Simulation summary

At the r2SCAN level, Cd5S2Se2Te [R3m, rhombohedral] shows a crystal density of 5.294 g/cm^3, a ⟨dNN⟩ of 2.609 angstrom, a lattice parameter along the a axis of 4.323 angstrom, a cell length c of 53.00 angstrom and an average Cd-site bond length (4 nearest neighbors) of 2.652 angstrom.
At the r2SCAN level, GaInCuAuTe4 [I-4, tetragonal] shows a crystal density of 6.577 g/cm^3, a ⟨dNN⟩ of 2.637 angstrom, a lattice parameter along the a axis of 6.248 angstrom, a cell length c of 12.36 angstrom and an average Au-site bond length (4 nearest neighbors) of 2.741 angstrom.
At the r2SCAN level, AgYBaS2Te [Cmcm, orthorhombic] shows a crystal density of 5.064 g/cm^3, a ⟨dNN⟩ of 2.730 angstrom, a lattice parameter along the a axis of 4.180 angstrom, a b of 14.80 angstrom, a cell length c of 11.15 angstrom and a mean Te–neighbor distance (6 nearest neighbors) of 3.114 angstrom.
At the r2SCAN level, VTaHf2C4 [Cmmm, orthorhombic] shows a crystal density of 11.72 g/cm^3, a ⟨dNN⟩ of 2.229 angstrom, a lattice parameter along the a axis of 6.347 angstrom, a b of 8.938 angstrom, a cell length c of 3.181 angstrom and an average V-site bond length (6 nearest neighbors) of 2.225 angstrom.
At the r2SCAN level, BiY4AsO4 [Cmmm, orthorhombic] shows a crystal density of 6.084 g/cm^3, a ⟨dNN⟩ of 2.464 angstrom, a lattice parameter along the a axis of 5.404 angstrom, a b of 13.15 angstrom, a cell length c of 5.404 angstrom and a mean Bi–neighbor distance (20 nearest neighbors) of 3.671 angstrom.
According to PBEsol, LiNaRb2Te2 [P-4m2, tetragonal] has a crystal density of 3.697 g/cm^3, a ⟨dNN⟩ of 3.238 angstrom, a lattice parameter along the a axis of 5.031 angstrom, a cell length c of 8.095 angstrom and an average Rb-site bond length (9 nearest neighbors) of 3.721 angstrom.
At the PBEsol level, Pt4Zn6LiAu [I4/mmm] shows a crystal density of 13.51 g/cm^3, a ⟨dNN⟩ of 2.638 angstrom, a lattice parameter along the a axis of 4.007 angstrom, a cell length c of 21.09 angstrom and an average Zn-site bond length (12 nearest neighbors) of 2.721 angstrom.
At the PBEsol level, SrAg2PbS4 [I-42m] shows a crystal density of 5.838 g/cm^3, a ⟨dNN⟩ of 2.576 angstrom, a lattice parameter along the a axis of 6.889 angstrom, a cell length c of 7.657 angstrom and an average Pb-site bond length (4 nearest neighbors) of 2.839 angstrom.
At the r2SCAN level, Hg3Se2Te [Imm2, orthorhombic] shows a crystal density of 7.808 g/cm^3, a ⟨dNN⟩ of 2.705 angstrom, a lattice parameter along the a axis of 4.472 angstrom, a b of 13.41 angstrom, a cell length c of 6.295 angstrom and an average Hg-site bond length (4 nearest neighbors) of 2.735 angstrom.
According to r2SCAN, Ga4CN2O [I-42m] has a crystal density of 5.917 g/cm^3, a ⟨dNN⟩ of 1.952 angstrom, a lattice parameter along the a axis of 4.521 angstrom, a cell length c of 9.198 angstrom and an average Ga-site bond length (4 nearest neighbors) of 1.970 angstrom.
At the PBEsol level, As2SiO5 [Cmc21, orthorhombic] shows a crystal density of 3.893 g/cm^3, a ⟨dNN⟩ of 1.709 angstrom, a b of 4.889 angstrom, a cell length c of 5.280 angstrom and an average As-site bond length (6 nearest neighbors) of 2.344 angstrom.
At the r2SCAN level, Al4RuTi [Amm2, orthorhombic] shows a crystal density of 4.786 g/cm^3, a ⟨dNN⟩ of 2.591 angstrom, a lattice parameter along the a axis of 3.885 angstrom, a b of 3.969 angstrom, a cell length c of 11.56 angstrom and an average Ru-site bond length (12 nearest neighbors) of 2.750 angstrom.